Computed values

Calculations on PbZnS2 (P63mc) with rVV10 yield a minimum optical phonon frequency ω_min at the Γ point (imaginary modes negative) of 21.10 1/cm.